DFT results

crystal  space group  system  theory  calculated band gap [eV]
PbSi3C4  P3m1  +0.75% uniaxial strain along [11-20]  r²SCAN0  1.85